Simulation summary

compound & symmetry & theory & mean density of states in a window of roughly ±0.4 eV centred on EF [states/eV per atom] \\
\hline
Bi2 Ca3 Pd4 & C2/m, no. 12 & GGA-PBEsol & 0.380 \\
Mg6 Sn2 Sr1 & P4/mmm, no. 123 & r²SCAN & 0.333 \\